Interstitial Fe in monoclinic HfO2 in P21/c (charge +1, spin 3/2, about Ci symmetry, nucleus: O with 4 Hf at 2.16 to 2.26 Å, 3.11 Å from the atom with the most spin, mean of 2 alike) was studied in DD-PBE0 on HSE06 geometries (remark: the sign means little, as η is near 1), where its ¹⁷O NQCC equals 0.55 MHz. A vacancy on the O sublattice in rutile titanium dioxide (charge 0, spin 1, about C1 symmetry, nucleus: O with 3 Ti at 1.88 to 2.03 Å, 2.03 Å from the atom with the most spin) was studied in r2SCAN on HSE06 geometries (remark: the sign means little, as η is near 1), where its ¹⁷O NQCC equals -1.19 MHz. Within r2SCAN on HSE06 geometries, a vacancy of Al in theta-Al2O3 in C2/m (charge +1, spin 1, on the Al site with 4 O at a mean 1.77 Å, about C1 symmetry, nucleus: O with 4 Al at 1.80 to 2.04 Å, 2.63 Å from the atom with the most spin) (remark: the state is in doubt) is found to have a ¹⁷O NQCC of -0.90 MHz and an integrated spin magnetization in the atom's Voronoi volume of 0.035 electrons. The Zn self-interstitial adjacent to a N atom occupying an O lattice site in ZnO (zinc oxide) (charge +2, spin 1/2, about C1 symmetry, nucleus: O with 4 Zn at 1.94 to 1.99 Å, 3.18 Å from the atom with the most spin) was studied in r2SCAN on HSE06 geometries, where its ¹⁷O NQCC equals -0.77 MHz and its integrated spin magnetization in the atom's Voronoi volume equals 0.054 electrons.